Calculated properties

the gas-phase ion-pair formation e⁻ + Ni(NMe2)2 → Ni(NMe2)⁺ + NMe2⁻ + e⁻ by PBE0-D3(BJ)//ωB97X-D3(BJ) (remark: not checked against measurements; a ground state's spin is unsure) -> thermochemical threshold at 0 K 9.15 eV
yttrium and cerium co-doped monoclinic Hf$_{0.5}$Zr$_{0.5}$O$_{2}$ (P21/c) on 6.25% and 3.12% of cation sites respectively, with 1.56% of O sites vacant for charge compensation, unstressed, disorder represented by a single Zr$_{15}$Hf$_{14}$Y$_{2}$CeO$_{63}$ quasirandom cell by HSE06 -> average clamped static dielectric constant 18.3, ε$_{min}$^S (static, smallest principal value) 16.0, median principal value of the static relative permittivity tensor, constant strain 18.7, highest principal component of the static clamped-strain permittivity 20.3
gas-phase reaction InH2Me → InH + CH4 by transition-state theory on ωB97M(2)//PBE0-D3(BJ) (remark: not checked against measurements) -> log10[k∞(200 °C)/s⁻¹] -13.8, log10[k∞(300 °C)/s⁻¹] -9.0, log10[k∞(400 °C)/s⁻¹] -5.6
absorbed moisture (a single H2O, molecular or as two -OH groups) in low-density amorphous InGaZnO$_{4}$ at 5.24 g/cc, charge 0, as two hydroxyls, with O bonded to Zn at 2.04 Å, In at 2.21 Å, Zn at 2.27 Å, and O bonded to Zn at 1.98 Å, In at 2.15 Å by r2SCAN (remark: a learned potential made the glass) -> maximum harmonic wavenumber ν̃_max of the defect atoms, host held fixed 3764 cm^-1, Bader charge averaged over those O atoms -1.26 e